DFT results

Fe₇Ni₃ (100) surface [C2/m], slab thickness = 12.6 Å by DFT-PBEsol -> surface energy σ 2.7 J m-2
ZrTiAs [I4/mmm], (100) surface, 7.5 Å film by MACE-MPA-0 (machine-learned potential) -> surface energy σ 1.7 J m-2